Computed values

C12H13BrO3 in P21 / r2SCAN+rVV10 / modulus of rigidity: 7.0 GPa / Young's modulus: 18.0 GPa / Poisson's ratio: 0.28 / volumetric mass density: 1.79 g/cm³ / K: 13.5 GPa / universal anisotropy: 1.8
tetragonal TiNb4Rh5 in P4/mmm / r2SCAN meta-GGA / modulus of rigidity: 81.9 GPa / Young's modulus: 220 GPa / Poisson's ratio: 0.34 / volumetric mass density: 10 g/cm³ / K: 230 GPa / universal anisotropy: 1.1
tetragonal barium indium niobate in P4/mmm / r2SCAN meta-GGA / modulus of rigidity: 87.0 GPa / Young's modulus: 219 GPa / Poisson's ratio: 0.26 / volumetric mass density: 6.64 g/cm³ / K: 148 GPa / universal anisotropy: 0.07
orthorhombic TiPd2Au in Pmmn / r2SCAN meta-GGA / modulus of rigidity: 60.2 GPa / Young's modulus: 163 GPa / Poisson's ratio: 0.35 / volumetric mass density: 12.3 g/cm³ / K: 186 GPa / universal anisotropy: 0.56